First-principles data

PET-MAD-S 1.6 (machine-learned potential) predicts that BeCu₂PbTe₄ (No. 82) has a volume of 28.1 Å³ per atom.
r2SCAN gives Ga₄BAs₄Sb (No. 160) a volume of 22.2 Å³ per atom.
mBEEF gives WFe₂AuN (No. 123) (remark: not the ground state) a density of states within about 0.2 eV of the Fermi level of 0.596 states/eV per atom, a spin polarisation near the Fermi level of -53.28 % and a largest spin moment on one atom of 2.688 μB.
r2SCAN predicts that CaPd₂SiP (No. 107) (uniaxial [100] strain of -0.5%) has a volume of 16.9 Å³ per atom.
HSE06 predicts that TaAg (Pm-3m) has a computed band gap of 0.00 eV.
PET-OMat-S (machine-learned potential) gives TiCu₂Ga (No. 225) a bulk modulus of 131 GPa.
r2SCAN gives CsH₅P₂O₈ (No. 2) (biaxially strained by +1.5% in the (100) plane) a longest distance from H to its first shell of neighbours of 1.054 Å.
PBEsol predicts that Nb₂Ti₂BiSb (No. 107) has a bulk modulus of 92 GPa.
MACE-MPA-0 (machine-learned potential) gives KUCuTe3 (Cmcm) a shear modulus (Hill average) of 8.46 GPa, a Young's modulus (Hill average) of 22.48 GPa, a Poisson's ratio (Hill average) of 0.328, a longitudinal speed of sound in a polycrystal of 2.327 km/s, a transverse speed of sound in a polycrystal of 1.177 km/s and an elastic Debye temperature of 122.8 K.
rVV10 gives VSn₄S₆Se₄ (No. 156) (remark: without LO-TO splitting) a highest zone-center phonon of 327 cm⁻¹.
HSEsol predicts that a free-standing 2D crystal of SnInSbTe₄ (remark: doubtful) has an ionization energy of 5.46 eV.
PBEsol predicts that Cd₈Ge (No. 139) (remark: without LO-TO splitting) has a highest zone-center phonon of 112 cm⁻¹.